{"formula": "the gas-phase protolysis GaF3 + (CH3)3CNH2 → Ga((CH3)3CNH)F2 + HF", "xc": "r2SCAN-D4//ωB97X-D3(BJ)", "reaction enthalpy at 298 K [kJ/mol]": 21.5}